In experiments on Ni (fcc, Fm-3m), the saturation moment per atom is 0.6 μB. Within BEEF-vdW, rhombohedral Ni (space group R-3m, no. 166) is found to have a net magnetic moment of 0.63 μB/atom.
A slab model of the (101) surface of Al5Co4Ru (~11 Å slab cut parallel to the {510} planes of the cubic parent structure) was studied in BEEF-vdW, where its net magnetic moment equals 0.18 μB/atom.
Within TASK, monoclinic Br2I2LiMnNa (space group C2, no. 5) is found to have a net magnetic moment of 0.71 μB/atom.
Within DFT-PBEsol, monoclinic CoPd4Pt4 (space group Cm, no. 8) is found to have a net magnetic moment of 0.47 μB/atom.
orthorhombic CdGe2Mn2Re (space group Cccm, no. 66) was studied in hybrid DFT (HSE06), where its net magnetic moment equals 1.25 μB/atom.
triclinic FeNi7Pt4 (space group P-1, no. 2) was studied in DFT (r2SCAN), where its net magnetic moment equals 0.85 μB/atom.
Within vdW-DF-cx, a slab model of the (0001) surface of Ga2Mn2Si (approximately 10 Å thick, indexed in the unit cell of the ordered structure) is found to have a net magnetic moment of 0.76 μB/atom.
Within DFT (r2SCAN), L12 Co3Cr (remark: doubtful: the cells may be in different spin or electronic states, so their differences needn't come from the stated change) is found to have a net magnetic moment of 1.39 μB/atom.